## monomeric trimethylaluminum on bare Au(111), not dissociated, surface concentration 0.86E14 cm-2
r2SCAN+rVV10 results
remark: the real surface's reconstruction is left out
net atoms-in-molecules (Bader) charge on the adsorbate: 0.56 e
adsorption-induced work function change: -0.42 eV

## HF adsorbed on 4H-SiC(0001), with one OH on each top Si atom, coverage 1.02 per nm², intact
r2SCAN+rVV10 results
remark: an idealized termination
net atoms-in-molecules (Bader) charge on the adsorbate: -0.04 e
adsorbate-induced shift of the vacuum level: 0.44 eV

## CH3NC(CH3)(O)NCH3 adsorbed on Ni(111)
rev-vdW-DF2 results
net QTAIM charge on the adsorbate: -1.02 e
work function change upon adsorption at one adsorbate per 0.85 nm²: -1.20 eV
maximum harmonic vibrational wavenumber of the adsorbate: 3051 1/cm

## Rh(111) with adsorbed NH
rev-vdW-DF2 results
net QTAIM charge on the adsorbate: -0.49 e
work function change upon adsorption at one adsorbate per 1.01 nm²: -0.33 eV
maximum harmonic vibrational wavenumber of the adsorbate: 3350 1/cm